First-principles data

An H atom (neighbours Zn at 1.82 Å (which has 4 O), In at 2.01 Å (5 O), In at 2.37 Å (5 O); nearest O at 2.34 and 2.50 Å) at interstitial H (charge -1; as H on metal; nearest metals Zn at 1.8 Å, In at 2.0 Å, In at 2.4 Å, Ga at 2.7 Å and Ga at 2.7 Å) in melt-quenched amorphous InGaZnO4 (quench rate 3 K/ps) was studied in LAK on r²SCAN geometries (remark: such values missed their lab check, which had only other elements; a learned potential made the glass; usually not the lowest form at this charge), where its ²H quadrupolar coupling constant (C_Q) equals 0.037 MHz and its quadrupolar asymmetry equals 0.24.